DFT results

[HSE06 on r2SCAN+rVV10 geometries] P42/nmc-phase ZrO2 with 6.25% Al and 6.25% Gd cation substitution, compensated by vacancies on 3.12% of the O sites, stress-free, one quasi-random Zr28Al2Gd2O62 cell (remark: not checked against measurements; 4f levels left out): computed energy gap (counting any defect levels) = 5.51 eV
[r2SCAN+rVV10] freestanding HfO2 membrane with (111) faces and 5 cation layers, derived from the centrosymmetric Pbcn polymorph, indexed on a 4.9 × 5.7 × 5.2 Å cell, at +3% biaxial strain, bare (remark: not checked against measurements; the k-mesh can miss a band edge): electron affinity measured from the bulk EC to the mean of the two surface vacuum levels = 2.53 eV
[r2SCAN + Boltzmann transport] C40 VSi2 (P6222) (remark: this method missed its lab check): electron-phonon resistivity at 295 K along [100] = 69.7 micro-ohm cm, ρph along the c axis at 295 K = 33.3 micro-ohm cm, orientationally averaged phonon-limited resistivity at 295 K = 51.1 micro-ohm cm
[r2SCAN-D4//PBE0-D3(BJ)] gas-phase reaction ZrEtCl3 → ZrHCl3 + C2H4 (remark: not checked against measurements; the saddle lies below the separated products): enthalpy of activation, ΔH‡, at T = 298 K for one step = 119.7 kJ/mol
[r2SCAN ΔSCF on r2SCAN+rVV10 geometries] a-SiO2 (4.1 OH/nm²), C atom (in C3H9OSi; bonded to 3 H and O) of the adsorbed product of the step O-H* + SiMe3(OMe) → O-SiMe2(OMe)* + CH4, coverage 0.69 per nm² (remark: not checked against measurements; one small patch, and a learned potential made the glass; the surface is metastable, as it has a lower form; the product may have lower forms): core-level C 1s binding-energy shift (relative to C bonded to 3 H and O in gaseous SiMe3(OMe)) = 0.07 eV, initial-state part of the C 1s shift (relative to C bonded to 3 H and O in gaseous SiMe3(OMe)) = 0.83 eV, final-state (screening) part of the C 1s shift (relative to C bonded to 3 H and O in gaseous SiMe3(OMe)) = -0.76 eV
[rev-vdW-DF2] one iodine atom incorporated on the titanium sublattice of Ti5Si3 at 3.8 Å below the Si/Ti-terminated (0001) face: height of I relative to the top atomic plane of the clean surface = -3.71 Å, I displacement from the ideal lattice site = 0.27 Å, shortest d(I–Ti) = 2.58 Å, shortest d(I–Si) = 2.68 Å, QTAIM charge of I = -0.62 e, maximum relaxation distance of any host atom = 0.38 Å
[ωB97X-D3(BJ)] gaseous Al2Me6⁺, doublet, cation of: trimethylaluminium dimer: Al–Al distance = 2.578 Å, shortest Al–C distance = 1.929 Å
[r2SCAN] added oxygen atom in amorphous Mo2C, in one cell, at the highest saddle of the easiest endless path, with nearby atoms Mo 1.94, Mo 1.94, Mo 2.01 Å away (remark: a learned potential made the glass): imaginary vibrational frequency of O in the fixed host (lowest of three modes) = 212 cm⁻¹, O vibrational frequency (host atoms fixed, middle of three modes) = 577 1/cm, vibration frequency of the stiffest of the three oxygen modes in a static host = 741 1/cm
[r2SCAN on r2SCAN+rVV10 geometries] a-Al2O3 (7.2 OH/nm²), F atom (in HF, which has no bond to the surface; bonded to H; donating an H bond to O) of reacted SF4 (split into F2OS (with O from the slab, with no bond to the surface), HF (with H from the slab, with no bond to the surface) and F (on Al)), coverage 0.90 per nm² (remark: one small patch, and a learned potential made the glass; the surface is metastable, as it has a lower form; other products may be lower): Q_Bader of F (ground state) = -0.81 e, q_Bader(F) with the core hole (hole charge included) = -0.01 e, Bader electrons gained by the adsorbate upon core-hole creation (overestimates the charge transfer) = 0.14
[DD-PBE0 on r2SCAN geometries] amorphous SiO2 with one OH group to six Si, containing one interstitial Zn atom, mean over cells' lowest sites (remark: not checked against measurements; the glass is a bond-switching model): E(+2/0) - E_VBM = 5.42 eV
[r2SCAN+rVV10//rev-vdW-DF2] N adlayer on the Si-terminated CoSi2(111) surface, 1.12 nm² cell (remark: not checked against measurements; the surface itself rearranges; lies above a mixture of thinner and denser layers in rev-vdW-DF2; may be far too high, as forms that rebuild the surface were set aside): E_form per adsorbate (mean, 9.9 nm⁻², N2(g) reference) = -0.35 eV
[r2SCAN] tungsten (W) (Im-3m, #229), in tension along [211], other stresses relaxed: volume strain εV in tension at ε = 15% = 5.9 %, volume strain εV in tension at ε = 16.2% = 6.2 %, volume strain εV in tension at ε = 17.5% = 6.5 %, volume strain εV in tension at ε = 18.8% = 6.7 %, volume strain εV in tension at ε = 20% = 6.4 %